diamond cubic Si [Fd-3m], Bi on Si's site next to interstitial Cl, charge 0, C1 but nearly Cs symmetry, atom: the defect's Cl, with 1 Si and 1 Bi as neighbours / DFT-r2SCAN (remark: may depend on the cell's size and k-points) / ∠Si–Cl–Bi 142 °
the reaction Ti(N(CH3)2)* → Ti* + N(CH3)2* on Al-terminated γ-TiAl(110) / optB88-vdW//rev-vdW-DF2 (remark: this method puts whole depositions too far uphill) / ΔE_rxn (species adsorbed separately) 0.56 eV
Mo(110) (clean surface), Ti atom (in Cl3Ti; bonded to 3 Cl, and to 3 Mo of the surface) of the adsorbed product of the step TiCl4 → TiCl3* + Cl*, coverage 0.89 per nm² / r2SCAN ΔSCF on r2SCAN+rVV10 geometries (remark: not checked against measurements; the product may have lower forms; less sure for a transition metal in a compound) / Ti 2p3/2 chemical shift from titanium bonded to 4 Cl in the free TiCl4 molecule, vacuum-referenced by adding the adsorbate-free surface's work function -6.23 eV / initial-state contribution to ΔCEBE(Ti 2p3/2) w.r.t. Ti bonded to 4 Cl in an isolated TiCl4 molecule, with the work function φ of the adsorbate-free slab added -2.44 eV / core-hole relaxation component of the titanium 2p3/2 binding energy shift relative to Ti bonded to 4 Cl in an isolated TiCl4 molecule, vacuum-aligned by adding the work function of the adsorbate-free slab -3.79 eV
Sc_Al in NiAl(110) (Al/Ni-terminated, site depth 2.1 Å) / rev-vdW-DF2 (remark: this method missed its lab check on pure metals) / ΔE_sub (Sc from Sc(s), Al to Al(s)) 0.35 eV / segregation energy ΔE_seg referenced to a like site 4.2 Å beneath the surface (negative values favour this site) -0.12 eV
V_In + 3H near the interface of a-Al2O3 on bixbyite In2O3(001), 3.7 Å into the bixbyite In2O3 from interface 1 / DFT-HSE06 (remark: one site in one model; this method missed its lab check) / +1/0 ionization level above the VBM of bixbyite In2O3 0.54 eV
amorphous phase of InGaZnO4 (3 K/ps quench), Zn atom (bonded to 4 O; 2.57 Å from the defect) at interstitial H (charge -1; as a hydroxyl; nearest metals Ga at 2.4 Å, In at 2.5 Å, Zn at 2.6 Å, In at 2.6 Å and Ga at 3.5 Å) / HSE06 on r2SCAN geometries (remark: such values missed their lab check; a learned potential made the glass; metals trap two of the electrons, and in HSE06 such forms are almost never as stable as charge +1; includes a lasting rearrangement of the glass) / C_Q(⁶⁷Zn) 23.8 MHz
gas-phase reaction Co(EtCp)2 → Co + [CH3][CH2][C]1[CH][CH][CH]([CH]2[CH][CH][CH][C]2[CH2][CH3])[CH]1 / RPBE//PBE0-D3(BJ) (remark: the same calculation in ωB97M-V missed its lab check on main-group barriers; the saddle lies below the separated products; a ground state's spin is unsure; a bond opens before this saddle, over an unknown barrier; the products need a change of spin) / single-step activation enthalpy at 298 K 252.0 kJ mol⁻¹
Ru(0001)-(2×2) with 0.25 ML of O in hcp sites, Si atom (bonded to 2 N and 2 C) of intact adsorbed SiMe2(NMe2)2, coverage 0.99 per nm² / PBEsol ΔSCF on r2SCAN+rVV10 geometries (remark: not checked against measurements; the hole is probably overscreened in this small cell) / core-level Si 2p3/2 binding-energy shift (relative to Si bonded to 2 N and 2 C in gaseous SiMe2(NMe2)2, after adding the adsorbate-free surface's work function) 0.38 eV
gas-phase ion-pair formation e⁻ + ZnEt(vinyl) → ZnEt⁺ + C2H3⁻ + e⁻ / B2GP-PLYP-D3(BJ)//ωB97X-D3(BJ) (remark: not checked against measurements) / thermochemical threshold Eth(0 K) 9.71 eV
amorphous In-Ga-Zn oxide (In:Ga:Zn = 2:3:1), Ga atom (bonded to 4 O; 3.96 Å from the defect) at an O vacancy holding one H (charge +1; as H on metal; the missing O was bonded to 1 In, 2 Ga and 1 Zn; nearest metals Ga at 2.0 Å, Ga at 2.2 Å, Zn at 2.2 Å, In at 2.6 Å and Ga at 2.9 Å) / LAK on r2SCAN geometries (remark: such values missed their lab check; a learned potential made the glass; includes a lasting rearrangement of the glass) / C_Q(⁷¹Ga) 16.6 MHz
noncrystalline SiO2 surface with 4.1 OH per 100 Å², etch step (*O)2Si(OH)2 + HF(g) → (*O)SiF(OH)2 + *OH (HF breaking the Si-O back bond; once the site has reacted with 1 H2O), at the Si that starts bonded to O at 1.61, O at 1.63, O at 1.63 and O at 1.63 Å, whose 1.63 Å bond breaks, 1.45 nm² cell / RPBE//r2SCAN+rVV10 (remark: r2SCAN+rVV10 missed its lab check on barriers; one patch of a glass that a learned potential made; one site of one small amorphous model; the surface is metastable, as it has a lower form) / activation barrier relative to the adsorbed reactants 1.42 eV / saddle-point energy relative to the separated-reactant asymptote 1.15 eV / ΔE‡_rev 1.47 eV
gas-phase reaction e + WF5(OH) → OH⁺ + WF5 + 2e / ωB97M-V//ωB97X-D3(BJ) (remark: not checked against measurements) / thermochemical threshold Eth(0 K) 16.97 eV
Al(C2H5)F(ads) → AlF(ads) + C2H5(ads) on Al3Ta(110) with Al termination / RPBE//rev-vdW-DF2 (remark: the saddle has no imaginary mode on a rigid slab; the saddle is mainly another motion than the bond's breaking) / activation barrier relative to the adsorbed reactant 0.94 eV
reaction GeF(OH)(g) + e⁻ → Ge(OH)⁺(g) + F(g) + 2e⁻ / r2SCAN-D4//ωB97X-D3(BJ) (remark: not checked against measurements) / thermochemical threshold Eth(0 K) 12.63 eV
a free-standing (-111) film of 5 cation layers cut from monoclinic (P21/c) ZrO2, with 3 H2O taken up on each face per 44 Å² cell / r2SCAN+rVV10 (remark: not checked against measurements) / surface stress along the 6.76 Å cell edge (tensile positive) 1.11 N/m / τ⊥ (surface stress normal to the 6.76 Å cell edge, tension positive) 1.14 N/m / abs. shear surface stress (along the 6.76 Å cell axis) 0.02 N/m
bare Cu(111) slab, RuO4 adsorbed on a full inhibitor layer of acetylacetone (enol) (bound by Hacac → C5H7O2* + ½ H2; 2.7 per nm²), less one molecule per cell,, 1.48 nm² cell / r2SCAN+rVV10 (remark: not checked against measurements; the inhibitors move aside, over an unknown barrier) / molecular ΔE_ads (negative for binding) -4.04 eV
gas-phase reaction Nb(CH3O)5 → NbO(CH3O)4 + CH3 / rev-vdW-DF2//PBE0-D3(BJ) (remark: not checked against measurements) / reaction enthalpy ΔrH at T = 298 K 352.2 kJ mol⁻¹
In-Ga-Zn oxide (amorphous, 1:3:6 metal atomic ratio), Ga atom (bonded to 4 O; 3.97 Å from the defect) at interstitial H (charge +1; as a hydroxyl; nearest metals Zn at 2.5 Å, Zn at 2.5 Å, Zn at 2.5 Å, In at 2.6 Å and Zn at 3.1 Å) / LAK on r2SCAN geometries (remark: such values missed their lab check; a learned potential made the glass; the sign means little, as η is near 1) / C_Q(⁷¹Ga) -16.4 MHz
VRh [P4/mmm], r2SCAN structure / HSE06 + Boltzmann transport with a constant mean free path (remark: the same calculation in r2SCAN missed its lab check; the lattice has imaginary phonons at 295 K in one or more functionals) / ordinary low-field Hall coefficient RH for B ∥ a at 295 K (negative for electrons) 0.962 ×10⁻¹⁰ m³/C / low-field ordinary Hall coeff. (295 K, B ∥ c, n-type negative) 0.446 ×10⁻¹⁰ m³/C / orientationally averaged weak-field ordinary Hall coefficient at 295 K 0.790 ×10⁻¹⁰ m³/C
substrate-free TiO2 film (tetragonal rutile, P42/mnm) with (101) orientation and 4 layers of cations, bare / PBEsol on r2SCAN+rVV10 geometries (remark: not checked against measurements) / γ_surf (mean of both faces) 1.10 J m-2 / abs. face-to-face vacuum-level offset 0.00 eV
polar o-ZrO2 co-doped on the cation sublattice with Sr (3.12%) and Ta (6.25%), stress-free, one quasi-random Zr29Ta2SrO64 cell, single domain, axis 1 the long one and 3 along the polarization as counted from fluorite / r2SCAN+rVV10 (remark: not checked against measurements) / piezoelectric strain constant d33 -2.7 pm/V / piezoelectric strain constant d31 -3.1 pm/V / piezoelectric strain constant d32 -2.9 pm/V / piezoelectric strain constant d15 -2.7 pm/V / piezoelectric strain constant d24 9.2 pm/V / effective piezoelectric coefficient d33,f of a clamped film along c -4.67 pm/V
amorphous GeO2 network, reaction Ge-O + HF → Ge-F + H-O of one molecule with one Ge-O bond, at one 1.73 Å bond picked for a low transition state, with the attacked Ge bonded to 4 O, and the leaving O to 2 Ge at an angle of 130° to the bond / r2SCAN+rVV10 (remark: this method missed its lab check on reaction energies; a learned potential made the glass; other bonds change too; the attacked bond doesn't fully break) / free energy change of the reaction at 25 °C with every gaseous species at 1 bar 0.07 eV / free energy change of the reaction at 400 °C with every gaseous species at 1 bar 0.66 eV / free energy change of the reaction at 900 °C with every gaseous species at 1 bar 1.42 eV
shorted thin-film capacitor of wurtzite-structured GaN(0001) with C-terminated TiC(111) as top and bottom electrodes, 8 cation planes thick, rock-salt TiC strained to fit the film, single domain, at the interface that the polarization points toward / r2SCAN+rVV10 (remark: not checked against measurements; an interface reacted; the film reconstructed here) / interfacial N–C contact density (N in the film, C in the electrode) 11.4 per nm² / smallest interatomic separation between film-side N and electrode-side C 1.28 Å / average N(film)–C(electrode) contact distance 1.28 Å / interfacial Ga–C contact density (Ga in the film, C in the electrode) 34.2 per nm² / smallest interatomic separation between film-side Ga and electrode-side C 2.12 Å / average Ga(film)–C(electrode) contact distance 2.18 Å
polar orthorhombic Hf0.5Zr0.5O2 with Ge substituting for 6.25% of the cations, (001) film at -1% biaxial strain, one quasi-random Hf15Zr15Ge2O64 cell / HSE06 on r2SCAN+rVV10 geometries (remark: not checked against measurements) / calculated band gap (counting any defect levels) 5.51 eV
tungstenite (WS2) [P63/mmc], V_W-V_W pair, 2H polytype, at the measured lattice, charge 0, atom: S with 2 S at 2.10 to 2.57 Å and 2 W at 2.31 to 2.83 Å, part of the defect / DFT-r2SCAN / ground-state partial charge on sulfur from Bader analysis -0.15 e
the aqueous cleavage of the Si-O bond of SiF3-OSi(OSiH3)3 (a cluster model of SiO2) by water, 3 further explicit waters, in pure water, associative path / ωB97M-V/C-PCM//B3LYP-D4 (remark: this method missed its lab check) / Gibbs energy ΔG at 25 °C of the third intermediate (an adduct) referenced to infinitely separated reactants 26.1 kJ mol⁻¹ / G(TS4) − G(separated reactants) for Si-O cleavage at 25 °C 35.0 kJ mol⁻¹ / ΔG(separated reactants → product complex) at 25 °C 42.8 kJ mol⁻¹
bare W(110) slab, reaction [C2H3O2]* + Mo(NMe2)4 → NMe2* + [C2H3O2]Mo(NMe2)3* (Mo(NMe2)4 = tetrakis(dimethylamido)molybdenum) at a full inhibitor layer of acetic acid (bound by AcOH → C2H3O2* + ½ H2; 7.4 per nm²), 1.48 nm² cell, gas at 10 Pa / transition-state theory on rev-vdW-DF2//r2SCAN+rVV10 (remark: not checked against measurements; from a constrained structure, not a true saddle; the final products' energy is unknown; with estimated vibrations) / base-10 logarithm of the per-site net rate in s⁻¹ at 150 °C, assuming no competing reactions -102.3 / base-10 logarithm of the per-site net rate in s⁻¹ at 250 °C, assuming no competing reactions -83.9 / base-10 logarithm of the per-site net rate in s⁻¹ at 350 °C, assuming no competing reactions -71.4
Pt3Sb [I4/mmm], r2SCAN structure / HSE06 + Boltzmann transport with a constant relaxation time (remark: the same calculation in r2SCAN missed its lab check on Hall coefficients for a constant mean free path; so anisotropic that a polycrystal's value can lie far from the mean) / ordinary low-field Hall coefficient RH for B ∥ a at 295 K (negative for electrons) 22.2 ×10⁻¹⁰ m³/C / low-field ordinary Hall coeff. (295 K, B ∥ c, n-type negative) 14.1 ×10⁻¹⁰ m³/C / orientationally averaged weak-field ordinary Hall coefficient at 295 K 19.5 ×10⁻¹⁰ m³/C
cyclo[C(CH2CH3)CH2CH2CH2CH2] adsorbed on Ni/Si-terminated NiSi(111) / rev-vdW-DF2 / q_ads (Bader) -0.58 e / work function change upon adsorption at one adsorbate per 1.16 nm² -0.50 eV / highest unscaled harmonic adsorbate frequency ω_max 3013 cm^-1
beta-Si3N4, As_N, in its lowest form at each charge / DD-r2SCAN (remark: not checked against measurements) / relaxation volume (charge state +2, electron reservoir at the VBM) 14.9 Å³ / relaxation volume in charge state +2 with the Fermi level at the conduction band minimum 19.4 Å³ / rate of change of the formation energy with equibiaxial tensile strain in (001), charge +2, Fermi level at the top of the valence band -701 meV/% / dE_f/dε (uniaxial stress ∥ [100], tensile ε > 0, q = +2, EF = E_VBM) -202 meV/%
reaction Si(OH)3-OHf(OH)3 + H2O assisted by H3PO4 (aqueous Si–O cleavage, Hf silicate cluster model), 3 further explicit waters, etchant at 1 mol/L, associative path / B3LYP-D4/C-PCM (remark: this method missed its lab check; the metal has fewer neighbors than in many solids, so may react far more easily than its film; the metal may hold too few waters; forms with a further bridge, which can be much lower, were left out) / free energy difference at 25 °C between the two points that fix the ωB97M-V barrier (upper minus lower) 92.0 kJ mol⁻¹
YPd2In [Fm-3m], r2SCAN structure / r2SCAN with spin–orbit coupling + Boltzmann transport with a constant relaxation time (remark: the same calculation in r2SCAN missed its lab check on Hall coefficients for a constant mean free path; the lattice has imaginary phonons at 295 K in one or more functionals; the mean Hall coefficient's sign depends on the scattering that is assumed) / ordinary RH (295 K, B → 0) -0.018 ×10⁻¹⁰ m³/C